Calculated properties

gaseous Ta(CH2SiMe3)Cl4 by PBE0-D3(BJ) => interatomic distance between the central tantalum atom and the carbon atom of the ligand 2.088 angstrom, shortest Ta-Cl bond length (center to ligand) 2.277 angstrom, longest tantalum-chlorine distance from centre to ligand 2.317 angstrom, IAO charge on the central Ta 1.35 e, Bader charge of the central Ta atom 2.54 e
gaseous TaMeCl3⁻, triplet, anion of: trichloro(methyl)tantalum by ωB97X-D3(BJ) (remark: a ground state's spin is unsure) => d(Ta–C) 2.187 angstrom, distance between the central Ta atom and a coordinating Cl atom 2.394 angstrom, smallest angle subtended at tantalum by its carbon and chlorine neighbours 105 deg, max. bond angle C-Ta-Cl 110 deg, minimum Cl-Ta-Cl angle 111 deg, widest angle at tantalum between two Ta–Cl bonds 115 deg